DFT results

PW91 predicts that Ru2CaPAs (I4mm) (on the lattice of CaFe2PAs) has a near-Fermi-level density of states (DOS, window half-width ≈ 0.2 eV) of 0.439 states/eV per atom.